| Compound | Case | Theory | Remark | Result |
|---|---|---|---|---|
| a-InGaO (In:Ga = 1:5) | O atom (bonded to 3 Ga; 3.01 Å from the defect) at interstitial H (charge +1; as a hydroxyl; nearest metals Ga at 2.2 Å, Ga at 2.5 Å, In at 2.6 Å, Ga at 2.8 Å and Ga at 3.0 Å) | r2SCAN meta-GGA | such values missed their lab check; a learned potential made the glass | quadrupole coupling C_Q of ¹⁷O 4.30 MHz; field-gradient asymmetry η 0.21 |
| amorphous In-Zn oxide (In:Zn = 2:1) | O atom (bonded to 4 In; 2.76 Å from the defect) (the higher in coupling of 2 such) at an O vacancy (charge +2; the missing O was bonded to 4 In; nearest metals In at 2.3 Å, In at 2.4 Å, In at 2.5 Å, In at 2.8 Å and Zn at 3.4 Å) | HSE06 on r2SCAN geometries | such values missed their lab check; a learned potential made the glass | quadrupole coupling C_Q of ¹⁷O -1.68 MHz |
| a-InGaO (In:Ga = 2:1) | O atom (bonded to 3 In and 1 Ga; to 3 In without the defect; 3.63 Å from the defect) at two interstitial H from a split H2 (charge 0; as one H on metal and a hydroxyl; the metals nearest to either H are In at 1.8 Å, Ga at 2.6 Å, In at 2.7 Å, In at 2.7 Å and In at 2.8 Å) | LAK on r2SCAN geometries | such values missed their lab check; a learned potential made the glass | quadrupole coupling C_Q of ¹⁷O 2.99 MHz |